LAK ΔSCF on r2SCAN geometries gives a Zn atom (neighbours O at 1.92, 1.97 and 2.00 Å; H at 1.65 Å; nearest metal Zn at 2.78 Å; 1.65 Å from the defect) at an O vacancy holding two H (charge 0; as two H on metals; the missing O was bonded to 1 Ga and 2 Zn; nearest metals Ga at 1.8 Å, Zn at 2.0 Å, Zn at 2.8 Å, In at 2.9 Å and Ga at 3.7 Å) in low-density non-crystalline InGaZnO4 (mass density 4.75 g/cm³) (remark: not checked against measurements; a learned potential made the glass) a Zn 2p core-level shift (CLS) from the mean Zn binding energy in the pristine film of 0.15 eV.